First-principles data

PBE run on Ga4N3As [Pmm2, No. 25], sheared by +2.25% between the [010] and [100] axes finished: average distance from each atom to its closest neighbor = 2.052 Å, shortest N–neighbor distance in the first coordination shell = 1.976 Å, distance from nitrogen to the furthest atom in its first coordination sphere = 2.055 Å